Crystal, Space group, Method, Electrons' deformation potential [eV]
MoLa2O6, #142, "strained cells' levels (r²SCAN, without spin-orbit coupling)", 3.0